With PET-OMAD-S+D3(BJ) (machine-learned potential), we obtain for InSSb3Se3Te2 (No. 8) a formation energy of -0.3 eV/atom. With PET-OMat-S (machine-learned potential), we obtain for C6MoNbW4 (No. 187) an elastic stiffness constant C44 of 215.5 GPa, a Voigt-Reuss-Hill Poisson ratio ν_VRH of 0.226, a polycrystalline longitudinal sound velocity of 7.190 km/s, a transverse wave speed cT in a polycrystalline solid of 4.277 km/s and a θD^el of 639.2 K. Calculations on AlInPSb (No. 17) with HSEsol yield a polycrystalline longitudinal sound velocity of 4.911 km/s, a transverse wave speed cT in a polycrystalline solid of 2.709 km/s and a θD^el of 301.3 K. Calculations on Co2W (No. 71) with SevenNet-0 (machine-learned potential) yield a formation energy of -0.1 eV/atom. Calculations on ordered In0.75Ga0.25Se (No. 160) with MS-B86bl yield an electron effective mass m* of 0.12 m0. Calculations on CaZn2GaSi (I-4m2) with LDA yield a mean atomic volume of 17 Å3/atom. With TASK, we obtain for Ga3AlN4 (I-42m) (-1.2% biaxial strain in the (001) plane) a computed Eg of 3.6 eV. When Al0.25Ga0.75N (alloy, amorphous) is measured, the optical gap is 4.1 eV (film, from transmission cutoff near 300 nm, UV-visible transmission). With HSE06, we obtain for Na2SeSnTe3Zn (No. 8) a formation energy of -0.7 eV/atom. Calculations on Ca2SSe4Zn3 (No. 160) with PBEsol (remark: without LO-TO splitting) yield a highest-frequency Γ mode without LO–TO splitting of 319 1/cm. With PBEsol, we obtain for Cs6Fr2SeTe3 (No. 42) a θD^el of 89.52 K. Calculations on Br4In3K (No. 65) with r2SCAN+SOC yield a mean atomic volume of 36 Å3/atom. With LAK, we obtain for A15 V3Ir (Pm-3n) (+1.5% shear strain between [001] and [110]) a density of states within about 0.2 eV of the Fermi energy of 0.444 states/eV per atom. Calculations on CuPd5Ti2 (No. 139) (under biaxial strain of -1.2% in the (001) plane) with CHGNet 0.3.0 (machine-learned potential) yield a strain energy Es of 2.072 meV atom⁻¹ and a mean in-plane stress (negative in compression) of -1.949 GPa. With r²SCAN, we obtain for HfMoTaW (No. 35) a formation energy of 0.1 eV/atom. With LDA, we obtain for Be2Mg2OTe3 (No. 115) an electron effective mass m* of 0.29 m0. Calculations on CaSe3Sn2 (No. 71) with HSE06 yield a mean atomic volume of 27 Å3/atom.